DFT results

BaNdAgTe2Se (space group Cmcm) by r2SCAN+rVV10 => per-atom electron population of the occupied Ag(4d) states 9.8, band center ε_4d − E_VBM of occupied Ag states -4.12 eV, per-atom electron population of the occupied Ba(5p) states 6.0, band center ε_5p − E_VBM of occupied Ba states -13.23 eV, per-atom electron population of the occupied Nd(5d) states 2.0, per-atom electron population of the occupied Te(5s) states 1.8